Calculated properties

At the PW6B95-D3(BJ)//ωB97X-D3(BJ) level, the gas-phase formation of MoOCl2I and SiH2ClI from MoOCl3 and SiH2I2 via ligand exchange (remark: not checked against measurements) shows an enthalpic barrier at 298 K from infinitely separated reactants along the doublet reaction path of 14.0 kJ mol⁻¹.